Calculated properties

glassy Ge0.39Ba0.37Si0.24O1.63 | r2SCAN+rVV10 (remark: a learned potential made the glass; this method failed its lab check; its conductivities tend to be low) | kAF (T = 600 K): 0.504 W/m·K
glassy In0.09Ge0.38Se0.53 | r2SCAN+rVV10 (remark: a learned potential made the glass; this method failed its lab check; its conductivities tend to be low) | kAF (T = 600 K): 0.208 W/m·K
amorphous Si41Al38Ca21 oxide | r2SCAN+rVV10 (remark: a learned potential made the glass; this method failed its lab check; its conductivities tend to be low) | kAF (T = 100 K): 0.468 W/m·K | kAF (T = 150 K): 0.665 W/m·K | kAF (T = 200 K): 0.801 W/m·K | kAF (T = 250 K): 0.898 W/m·K | kAF (T = 400 K): 1.06 W/m·K | kAF (T = 500 K): 1.12 W/m·K
glassy aluminum hafnium silicon oxynitride (Hf/(Al+Hf+Si) = 0.24, Si/(Al+Hf+Si) = 0.21, N/(N+O) = 0.28) | r2SCAN+rVV10 (remark: a learned potential made the glass; this method failed its lab check; its conductivities tend to be low) | kAF (T = 100 K): 0.370 W/m·K | kAF (T = 150 K): 0.566 W/m·K | kAF (T = 200 K): 0.719 W/m·K | kAF (T = 250 K): 0.834 W/m·K | kAF (T = 400 K): 1.03 W/m·K | kAF (T = 500 K): 1.10 W/m·K
glassy Ag0.05Sb0.45Se0.5 | r2SCAN+rVV10 (remark: a learned potential made the glass; this method failed its lab check; its conductivities tend to be low) | kAF (T = 100 K): 0.153 W/m·K | kAF (T = 150 K): 0.162 W/m·K | kAF (T = 200 K): 0.166 W/m·K | kAF (T = 250 K): 0.168 W/m·K | kAF (T = 400 K): 0.170 W/m·K | kAF (T = 500 K): 0.171 W/m·K
amorphous Zn64In22Zr14 oxide | r2SCAN+rVV10 (remark: a learned potential made the glass; this method failed its lab check; its conductivities tend to be low) | kAF (T = 100 K): 0.486 W/m·K | kAF (T = 150 K): 0.636 W/m·K | kAF (T = 200 K): 0.736 W/m·K | kAF (T = 250 K): 0.804 W/m·K | kAF (T = 400 K): 0.905 W/m·K | kAF (T = 500 K): 0.934 W/m·K
glassy hafnium aluminum oxynitride (Al/(Hf+Al) = 0.21, N/(N+O) = 0.07) | r2SCAN+rVV10 (remark: a learned potential made the glass; this method failed its lab check; its conductivities tend to be low) | kAF (T = 600 K): 1.01 W/m·K
glassy Si–B–C (20 at.% Si, 72 at.% B and 8 at.% C, 2.234 g/cc) | r2SCAN+rVV10 (remark: a learned potential made the glass; this method failed its lab check; its conductivities tend to be low) | kAF (T = 600 K): 1.23 W/m·K